Simulation summary

## YPtSb in F-43m, V substituting for Y, 25% V
PBE results
total spin magnetic moment of the cell: 1.969 Bohr magnetons
maximum site-projected spin moment: 1.955 Bohr magnetons

## ZrGeSi4N8 in No. 12, V_{Zr}^0 center, calculated in a cell of 56 atoms
WC results
remark: doubtful: the moment doesn't fit the electron count, so bands are partly filled on this k-mesh
total spin magnetic moment of the cell: 3.433 Bohr magnetons
maximum site-projected spin moment: 0.335 Bohr magnetons

## TiRuO4 in No. 65, In_{Ti} center, 1/4 substitution
HSE06 results
remark: doubtful: the cells may be in different spin or electronic states, so their differences needn't come from the stated change
total spin magnetic moment of the cell: 1 Bohr magnetons
maximum site-projected spin moment: 1.757 Bohr magnetons

## Cs2Mg2Br3I3 in No. 187, V_{Cs}^0 center (site 1 of 2), calculated in a cell of 30 atoms
LAK results
total spin magnetic moment of the cell: 1 Bohr magnetons
maximum site-projected spin moment: 0.085 Bohr magnetons

## CSiO4 in No. 109, Ga_{C} center, with 12.5% gallium
mBJ results
total spin magnetic moment of the cell: 1 Bohr magnetons
maximum site-projected spin moment: 0.460 Bohr magnetons

## tetragonal bismuth oxybromide in No. 129, V_{Br}^0 center, calculated in a cell of 24 atoms
LDA results
remark: doubtful: the moment doesn't fit the electron count, so bands are partly filled on this k-mesh
total spin magnetic moment of the cell: 0.529 Bohr magnetons
maximum site-projected spin moment: 0.097 Bohr magnetons

## InGa5P5Sb in No. 156, P_{Ga}^0 center (site 4 of 5), calculated in a cell of 36 atoms
HSE06 results
total spin magnetic moment of the cell: 0.004 Bohr magnetons
maximum site-projected spin moment: 0.001 Bohr magnetons

## beta-Mn2V2O7 in C2/m, In substituting for Mn, 1 in 6
r2SCAN results
remark: not the ground state
total spin magnetic moment of the cell: 26 Bohr magnetons
maximum site-projected spin moment: 3.966 Bohr magnetons